DFT results

- an O vacancy near the interface of orthorhombic HfO2(100) on amorphous Al2O3, 0.8 Å into the orthorhombic HfO2 from interface 1, at a site bonded to 1 Al + 2 Hf: HISS (remark: one site in one model; shallow levels aren't counted; a charge that is stable in HSE06 wasn't tried in r2SCAN) q_stable at E_F = E_VBM of orthorhombic HfO2 2 e, equilibrium defect charge state for E_F at the orthorhombic HfO2 CBM -2 e
- O vacancy near the interface of orthorhombic HfO2(100) on amorphous SiO2, in orthorhombic HfO2, 0.7 Å from interface 1: HSE06 (remark: one site in one model; shallow levels aren't counted; a lower state of another sort isn't counted) q_stable at E_F = E_VBM of orthorhombic HfO2 2 e, equilibrium defect charge state for E_F at the orthorhombic HfO2 CBM 0.00 e